Formula & System & Functional & Remark & log10 k (k in s⁻¹, reaction from the adsorbed state, 25 °C) & log10 k (k in s⁻¹, reaction from the adsorbed state, 250 °C) & log10 k (k in s⁻¹, reaction from the adsorbed state, 600 °C) \\
\hline
α-cristobalite SiO2(101) with 4.9 single silanols per nm² & etch step (*NH)(*O)2SiF + HF(g) + H2O(g) → (*NH)(*O)SiF2 + *OH + H2O(g) (HF breaking the Si-O back bond, with H2O as the proton's relay; NH in place of one of the site's O neighbours), 1.63 nm² cell & transition-state theory on HSE06-D3(BJ)//r2SCAN+rVV10 with a CCSD(T) cluster correction & r2SCAN+rVV10 missed its lab check on barriers; the products lie above the transition state; this method's largest rise lies between other states & -11.2 & -1.5 & 3.7 \\